compound & space group & method & excess of the least direct gap over the band gap by DD-r2SCANH [eV] \\
\hline
Cs2W2O7 & C2/c & DD-r2SCANH with spin-orbit coupling & 0.01 \\